Calculated properties

BaSe3 (barium triselenide) (space group P-421m), +2.25% biaxial strain in the (001) plane | vdW-DF-cx | lowest optical-branch frequency at the BZ center (negative for an imaginary mode): 54.34 1/cm
ordered MgS0.6Te0.4 (space group R3m) | PBE | lowest optical-branch frequency at the BZ center (negative for an imaginary mode): 29.19 1/cm